LAK on r²SCAN geometries run on low-density amorphous InGaZnO4 (4.75 g/cm³), In atom (bonded to 5 O; 2.53 Å from the defect) at interstitial H (charge +1; as a hydroxyl; nearest metals In at 2.5 Å, In at 2.5 Å, Zn at 2.6 Å, In at 2.7 Å and In at 2.7 Å) (remark: such values missed their lab check, which had only other elements; a learned potential made the glass) finished: indium-115 quadrupolar coupling C_Q = -171 MHz